First-principles data

HSE06 (relaxed in HSE06) gives a-InGaZnO4 with interstitial O (at a site where it rests at charge 0 as a peroxide ion, with O bonded to Ga at 1.91 Å, In at 2.13 Å, and O bonded to In at 2.19 Å, In at 2.33 Å) (remark: a learned potential made the glass; not checked against measurements, and a related check on crystals missed; one site in one model; includes a lasting rearrangement of the glass) a (-1/-2) defect level below the bottom of the conduction band of 1.35 eV, a (0/-2) defect level above the top of the valence band of 1.60 eV and a (-1/-2) defect level above the top of the valence band of 1.28 eV.